crystal & case & theory & remark & result \\
\hline
diamond (C) & Na$_{\mathrm{C}}$ center, charge -1, spin 1, about C2v symmetry, nucleus: C with 4 C at 1.54 to 1.56 Å, 2.56 Å from the atom with the most spin, mean of 2 alike & HSE & - & carbon-13 contact hyperfine coupling 6.73 MHz; dipolar ¹³C hyperfine coupling constant T (A∥ = a$_{iso}$ + 2T) -0.64 MHz; spin density integrated over the atom's Voronoi cell 0.016 electrons; spin-up minus spin-down s occupation in the atom's PAW sphere 0.002 electrons; spin-up minus spin-down p occupation in the atom's PAW sphere 0.011 electrons \\
4H-SiC & Si$_{\mathrm{C}}$-O$_{\mathrm{i}}$ complex, 4H polytype, charge +1, spin 1/2, on the quasi-cubic site of C, about C1 symmetry, nucleus: C with 4 Si at 1.89 to 1.91 Å, 2.88 Å from the atom with the most spin & DD-PBE0 on HSE06 geometries & this charge is never the stable one & carbon-13 contact hyperfine coupling 81.2 MHz; dipolar ¹³C hyperfine coupling constant T (A∥ = a$_{iso}$ + 2T) 13.9 MHz; spin density integrated over the atom's Voronoi cell 0.149 electrons \\